Simulation summary

Crystal	Space group	System	Method	Total magnetic moment per atom [μB per atom]
MnFe5CoGe	P2/m	P2/m order with 29% unlike pairs	GGA-PBEsol	1.7